First-principles data

ordered GaAs0.5Sb0.5 [P3m1], same cell size and shape as Al2AsSb
functional: PET-OMat-S+D3(BJ) (machine-learned potential)
Voigt–Reuss–Hill shear modulus: 30.06 GPa
Young's modulus E in the Hill approximation: 76.72 GPa
C11: 101.0 GPa
C12: 42.17 GPa
C13: 25.61 GPa
C33: 125.6 GPa

beta-K2CO3 [C2/c]
functional: HSE06@PBE
theoretical direct band gap: 5.849 eV

strontium zinc nitride (Sr2ZnN2) [I4/mmm], (100) biaxial strain, ε = +2%
functional: PET-OMAD-S+D3(BJ) (machine-learned potential)
strain energy: 6.722 meV per atom
mean in-plane normal stress in the tension-positive convention: 3.006 GPa

copper germanide (Cu3Ge) [P-6m2], (0001) biaxial strain, ε = +0.75%
functional: PBE
remark: doubtful
strain energy: 0.786 meV per atom